1. interstitial O near the interface of SiO2 on Si0.5Ge0.5(001) strained to Si, 0.8 Å into the Si0.5Ge0.5 from interface 2, bonded to 2 Si at charge 0, bonded to 2 Si at charge -2: HSE06 hybrid DFT (remark: one site in one model; one charge is only metastable; the defect moves or rebonds away from this site; not converged with the cell's size; its depth differs with its charge; this method missed its lab check) (0/-2) charge transition level above the VBM of amorphous SiO2 6.50 eV, E_CBM(a-SiO2) − ε(0/-2) 0.97 eV
2. C atom in an interstitial position near the boundary between nitrided SiO2 and 4H-SiC polar faces, 5.6 Å into the amorphous SiO2 from interface 2, the C face, (000-1), of 4H-SiC against nitrided SiO2, bonded to 2 O + 1 Si at charge +2, bonded to 1 O + 2 Si at charge -2: HSE06 hybrid DFT (remark: one site in one model; includes a wider rearrangement of the stack; its rebonding leaves an atom further out short of a bond; involves a charge that breaks a bond of the interface's own; the defect moves or rebonds away from this site; not converged with the cell's size; this method missed its lab check) (-1/-2) charge transition level above the VBM of amorphous SiO2 5.19 eV, E_CBM(a-SiO2) − ε(-1/-2) 2.28 eV